Formula, System, Functional, Work function Φ [eV]
Ge2 S3 Te1, "2D sheet, biaxially strained in plane by -0.8%", r²SCAN, 5.28